DFT results

formula & space group & case & functional & remark & result \\
\hline
rhombohedral HfN$_{3}$Ti$_{2}$ & R32, no. 155 & - & PBE & - & density of states within about 0.4 eV of the Fermi level 0.603 states/eV per atom; spin polarisation near the Fermi level 18.86 %; largest spin moment on one atom 0.290 μB \\
rhombohedral CGeSi$_{6}$ & R3, no. 146 & $\mathrm{Sb_{Ge}}$ center, 1 out of 4 & LDA & doubtful & density of states within about 0.4 eV of the Fermi level 0.211 states/eV per atom \\
orthorhombic CoFe$_{3}$InIr$_{3}$ & Pmmm, no. 47 & - & r²SCAN & - & density of states within about 0.4 eV of the Fermi level 0.482 states/eV per atom; spin polarisation near the Fermi level -37.67 %; largest spin moment on one atom 3.341 μB \\
AlB3P2Sb2 & Cmm2 & Se substituting for P, 1 in 8 & LDA & - & density of states within about 0.4 eV of the Fermi level 0.124 states/eV per atom \\
NbSe$_{6}$Y & - & 2D form & MS2 & - & density of states within about 0.4 eV of the Fermi level 0.276 states/eV per atom \\
Ta2NbC3 & Immm & - & PBEsol & - & density of states within about 0.4 eV of the Fermi level 0.324 states/eV per atom; Drude plasma energy (mean over directions) 7.453 eV; resistivity times mean free path, ρλ (mean over directions) 7.875 10⁻¹⁶ Ω m²; energy of mixing from TaC and NbC in the Fm-3m structure -4.287 meV/atom \\
trigonal MoN$_{2}$W & P3m1, no. 156 & - & revTPSS & - & density of states within about 0.4 eV of the Fermi level 0.381 states/eV per atom \\
ZrCuSiAs & P4/nmm & Sn substituting for As, 1 in 8 & r²SCAN+rVV10 & - & density of states within about 0.4 eV of the Fermi level 0.196 states/eV per atom \\